With DFT-r2SCAN, we obtain for orthorhombic NiPrGe$_{2}$ [Cmcm, orthorhombic] a 5d orbital population per Pr atom (occupied states) of 2.3, a Pr 5d-band center vs. E$_{F}$ (occupied states) of -2.66 eV, a 3d orbital population per Ni atom (occupied states) of 8.9, a Ni 3d-band center vs. E$_{F}$ (occupied states) of -2.23 eV, a 4s orbital population per Ge atom (occupied states) of 1.4 and a Ge 4s-band center vs. E$_{F}$ (occupied states) of -8.96 eV.

Calculations on monoclinic RuMnLi$_{2}$O$_{6}$ [C2, monoclinic] with r2SCAN+U yield a mean atoms-in-molecules (AIM) charge on Li of 0.91 e, a mean atoms-in-molecules (AIM) charge on Mn of 2.01 e, a mean atoms-in-molecules (AIM) charge on Ru of 2.23 e and a mean atoms-in-molecules (AIM) charge on O of -1.01 e.